Calculated properties

When the (11-20) ZnHgSeTe surface [R3m] (4.3 Å film) is calculated with DFT-r2SCAN, the ⟨d_NN⟩ is 2.507 Å, the slab thickness between the outermost nuclei is 3.069 Å and the separation of the closest pair of atoms is 2.375 Å.
When a (10-10)-cut slab of platinum ditelluride (PtTe2) (about 10 Å thick, with S for the outermost Te) is calculated with DFT-PBE, the ⟨d_NN⟩ is 2.560 Å, the vertical height h between the lowest and highest atoms is 8.521 Å and the distance from a substituted site to the nearest host atom in the film is 2.406 Å.